Calculated properties

* Ca$_{3}$Ga$_{2}$Ge$_{4}$ (C2/m): GGA-PBEsol softest optical mode frequency at q = 0 (negative if unstable) 55.99 1/cm